When Sn4InTe5 (R-3m) is calculated with r2SCAN+rVV10, the width of hyperbolic range is 0.00 eV and the mean interband ε2 from 800 to 2500 nm is 31. When AgPt4Sr2Ge3 (P-4m2) is calculated with r2SCAN, the width of hyperbolic range is 0.00 eV and the mean interband ε2 from 800 to 2500 nm is 30. We ran r2SCAN on Au2AgCa (Cmcm) and found that its width of hyperbolic range is 0.00 eV and its mean interband ε2 from 800 to 2500 nm is 37. We ran r2SCAN on In2Ni8P (P4/mmm) and found that its width of hyperbolic range is 0.00 eV and its mean interband ε2 from 800 to 2500 nm is 61. When Zn3CuLa2 (Fmmm) is calculated with r2SCAN, the width of hyperbolic range is 0.00 eV and the mean interband ε2 from 800 to 2500 nm is 43. We ran r2SCAN+rVV10 on Sr2SnBi4 (I4/mmm) and found that its width of hyperbolic range is 0.00 eV and its mean interband ε2 from 800 to 2500 nm is 33. We ran r2SCAN on YCu4Zn8 (I4/mmm) and found that its width of hyperbolic range is 0.00 eV and its mean interband ε2 from 800 to 2500 nm is 52. We ran r2SCAN on YRuSi2 (Pnma) and found that its width of hyperbolic range is 0.00 eV and its mean interband ε2 from 800 to 2500 nm is 39. We ran r2SCAN on InCu2Y2 (P4/mbm) and found that its width of hyperbolic range is 0.00 eV and its mean interband ε2 from 800 to 2500 nm is 30. When CaSc2Ni3 (P4/mmm) is calculated with r2SCAN, the width of hyperbolic range is 0.00 eV and the mean interband ε2 from 800 to 2500 nm is 24. We ran r2SCAN+rVV10 on Au4InBi2Sb (I4/mmm) and found that its width of hyperbolic range is 0.00 eV and its mean interband ε2 from 800 to 2500 nm is 57. We ran r2SCAN on SnGaAuPdBa (P4/nmm) and found that its width of hyperbolic range is 0.00 eV and its mean interband ε2 from 800 to 2500 nm is 33. We ran r2SCAN on AlGaAu2Y (P4/nmm) and found that its width of hyperbolic range is 0.00 eV and its mean interband ε2 from 800 to 2500 nm is 30. We ran r2SCAN on Ag2Ga8Al (C2/m) and found that its width of hyperbolic range is 0.00 eV and its mean interband ε2 from 800 to 2500 nm is 72. When Sc2MgNb (P4/mmm) is calculated with r2SCAN, the width of hyperbolic range is 0.00 eV and the mean interband ε2 from 800 to 2500 nm is 37. When Al3Cu2Zr2 (Cmcm) is calculated with r2SCAN, the width of hyperbolic range is 0.00 eV and the mean interband ε2 from 800 to 2500 nm is 40. When Ca3AgSn (Cmcm) is calculated with r2SCAN, the width of hyperbolic range is 0.00 eV and the mean interband ε2 from 800 to 2500 nm is 30. When In3GaBi (P21/m) is calculated with r2SCAN+rVV10, the width of hyperbolic range is 0.00 eV and the mean interband ε2 from 800 to 2500 nm is 87. We ran r2SCAN+rVV10 on BiIn2Sr (P4/mmm) and found that its width of hyperbolic range is 0.00 eV and its mean interband ε2 from 800 to 2500 nm is 53. We ran r2SCAN on GaPtLa (P-6m2) and found that its width of hyperbolic range is 0.00 eV and its mean interband ε2 from 800 to 2500 nm is 38. When Zn3Ag (Cmcm) is calculated with r2SCAN, the width of hyperbolic range is 0.00 eV and the mean interband ε2 from 800 to 2500 nm is 19. When Zn3Ni2Zr3 (P-62m) is calculated with r2SCAN, the width of hyperbolic range is 0.00 eV and the mean interband ε2 from 800 to 2500 nm is 35. When Al3CuPt4Y2 (P-4m2) is calculated with r2SCAN, the width of hyperbolic range is 0.00 eV and the mean interband ε2 from 800 to 2500 nm is 43. We ran r2SCAN on CaYAg3 (Cmcm) and found that its width of hyperbolic range is 0.00 eV and its mean interband ε2 from 800 to 2500 nm is 38.